Simulation summary

compound & space group & functional & result \\
\hline
Al2GaInO6 & No. 15 & r²SCAN & density-of-states mass of the electrons 0.35 mₑ; density-of-states mass of the holes 3.03 mₑ; electrons' least distance to the next band, among the states near their edge 2.65 eV; electron mass in the lightest direction 0.34 mₑ; electron mass in the heaviest direction 0.38 mₑ; distance from the electrons' edge to the other spin's 0.00 eV \\
Zn4Te3S & No. 25 & r2SCAN+rVV10, without spin-orbit coupling, at 300 K & density-of-states mass of the electrons 0.16 mₑ; density-of-states mass of the holes 1.17 mₑ \\